Task: estimate the CCSD(T)//ωB97X-D3(BJ) result for gaseous SiCl2(NH2)2 (name: diaminodichlorosilane) (remark: not checked against measurements).
Answer: IE_v 10.51 eV and AIE 9.53 eV

Task: estimate the CCSD(T)//ωB97X-D3(BJ) result for gaseous GeHI2 (name: diiodogermyl radical) (remark: not checked against measurements).
Answer: IE_v 8.23 eV, AIE 7.55 eV and EA_ad 3.24 eV

Task: estimate the ωB97M-V//ωB97X-D3(BJ) result for gaseous Zn(NEtMe)2 (name: bis(ethylmethylamido)zinc) (remark: not checked against measurements).
Answer: IE_v 7.50 eV and AIE 7.19 eV

Q: What does ωB97M-V//ωB97X-D3(BJ) give for gaseous PtO2 (name: platinum dioxide) (remark: not checked against measurements; unsure, as CCSD(T) disagrees; the double hybrid and the other functionals disagree; spin-contaminated)?
A: The IE_v is 11.36 eV.